Calculations on the dipolar dissociation (DD) channel e + CF3CHF → F⁻ + [CF3CH]⁺ + e (gas phase, rearranged cation) (parent molecule: 1,2,2,2-tetrafluoroethyl radical) with PBE0-D3(BJ)//ωB97X-D3(BJ) (remark: not checked against measurements) yield a thermochemical onset at 0 K of 9.48 eV.